Computed values

## bare amorphous Al2O3, Cl atom (in Cl3Ti; bonded to Ti; Cl-Ti 2.17 Å) of reacted TiCl4 (split into Cl3Ti (on Al and O) and Cl (on Al)), coverage 0.90 per nm²
HSE06 ΔSCF on r2SCAN+rVV10 geometries results
remark: its lab check passed, but had no case like this; one small patch, and a learned potential made the glass; other products may be lower
Cl 2p3/2 core-level binding energy (CLBE, from the surface's pre-adsorption vacuum level, aligned to one measured peak): 205.37 eV

## Ir(111)-(2×2) with 0.25 ML of O in fcc sites, Cl atom (bonded to Ir of the surface) of reacted WCl6 (split into Cl5W (on Ir and O) and Cl (on Ir)), coverage 0.98 per nm²
PBEsol ΔSCF on r2SCAN+rVV10 geometries results
remark: its lab check passed, but had no case like this; other products may be lower
Cl 2p3/2 binding energy (referenced to the Fermi level, calibrated to one measured line): 197.04 eV

## β-Si3N4(0001) surface with 6.0 NH2 and 6.0 NH groups per nm², Cl atom (in Cl2H2NSi; bonded to Si; one of 2 alike) of the adsorbed product of the step N-SiCl3* + NH3 → N-SiCl2(NH2)* + HCl (earlier: SiCl4 binds at N-H and loses Cl as HCl), coverage 0.67 per nm²
PBEsol ΔSCF on r2SCAN+rVV10 geometries results
remark: its lab check passed, but had no case like this; the product may have lower forms
Cl 2p3/2 core-level binding energy (CLBE, from the surface's pre-adsorption vacuum level, aligned to one measured peak): 203.82 eV

## H-terminated Si(100)-(2×1) (one H per dimer atom), Cl atom (in Cl3Si; bonded to Si; one of 3 alike) of the adsorbed product of the step Si-H* + SiCl4 → Si-SiCl3* + HCl, coverage 0.85 per nm²
PBEsol ΔSCF on r2SCAN+rVV10 geometries results
remark: its lab check passed, but had no case like this; the product may have lower forms
Cl 2p3/2 core-level binding energy (CLBE, from the surface's pre-adsorption vacuum level, aligned to one measured peak): 204.42 eV